First-principles data

We ran PBEsol on MgNi5As2 (Immm) and found that its K0 is 150 GPa.
When Sc2GeN (P63/mmc) is calculated with PBEsol, the K0 is 131 GPa.
We ran r2SCAN on RbPd4As2 (Cmmm) and found that its K0 is 50 GPa.
We ran r2SCAN+U on PX-phase lead titanate and found that its K0 is 67 GPa. Measurements on PbTiO3 (tetragonal perovskite, P4mm) find a bulk modulus of 85.7 GPa (X-ray diffraction).